Calculations on ZrTiCu [P4/mmm] with HSE yield a B0 of 118 GPa.
Calculations on ordered Ca2LaAl0.5In0.5O [I4/mmm] with GGA-PBEsol yield a calculated bandgap energy of 0.00 eV.
With r²SCAN, we obtain for TeAsBr [P3m1] (remark: doubtful: it includes the strain energy of another functional's geometry) a heat of formation of -0.31 eV atom⁻¹.
With SCAN, we obtain for Ag2Ga2GeO6 [C2/m] a heat of formation of -1.50 eV atom⁻¹.